Calculations on Hg₄MgSe₅(100) (#119) (8.7 Å slab) with r2SCAN yield a surface energy γ of 0.23 J m-2.

Calculations on Au₂In₂Pd₃Sn (#160) with r2SCAN yield an average DOS within approximately ±0.4 eV of the Fermi level of 0.353 states/eV per atom.